At the PBE level, intermetallic MnCoPt3Ni3 in P4mm (remark: doubtful: it includes the strain energy of another functional's geometry) shows a formation energy from the elements of -0.11 eV atom⁻¹.
According to PBE, Zn5S2Se2Te in I-4m2 has a formation energy from the elements of -0.67 eV atom⁻¹.
According to r2SCAN, TiZrSrBaO6 in F-43m has a formation energy from the elements of -3.50 eV atom⁻¹.
According to PBEsol, vanadium sulfide (V5S4) in I4/m has a formation energy from the elements of -1.06 eV atom⁻¹.
According to optB88-vdW, ZrSnSe4 in P2/m has a formation energy from the elements of -0.80 eV atom⁻¹.
At the PET-OMAD-S (machine-learned potential) level, niobium telluride (Nb3Te4) in P63/m shows a formation energy from the elements of -0.48 eV atom⁻¹.
According to PBE+D3(BJ), an atomically thin sheet of BiSbTe3 in P21/m (1 layer) has a formation energy from the elements of -0.08 eV atom⁻¹.
At the LDA level, In2AlGaN4 in Pm shows a formation energy from the elements of -0.80 eV atom⁻¹.
According to LDA, a sheet of Hg2PI in R3m (1 layer) (remark: doubtful: it includes the strain energy of another functional's geometry) has a formation energy from the elements of -0.09 eV atom⁻¹.
At the PET-OMat-S (machine-learned potential) level, lanthanum zinc lead silicide (La2Zn6Pb3Si) in P-6m2 shows a formation energy from the elements of -0.04 eV atom⁻¹.
According to PET-OMat-S (machine-learned potential), a sheet of Nb3SnSe8 has a formation energy from the elements of -0.64 eV atom⁻¹.
At the r2SCAN+rVV10 level, Ti2SiGe in Pmmm shows a formation energy from the elements of -0.52 eV atom⁻¹.
According to MACE-MPA-0 (machine-learned potential), TiZrN2O in Cc has a formation energy from the elements of -2.02 eV atom⁻¹.
According to LDA, an atomically thin sheet of Sn3SSe5 in Cm (1 layer) (remark: doubtful: it includes the strain energy of another functional's geometry) has a formation energy from the elements of -0.29 eV atom⁻¹.
According to r2SCAN, PbSiGe2 in I-42d has a formation energy from the elements of 0.15 eV atom⁻¹.
At the MACE-MPA-0 (machine-learned potential) level, VTa2CN2 in Amm2 shows a formation energy from the elements of -0.70 eV atom⁻¹.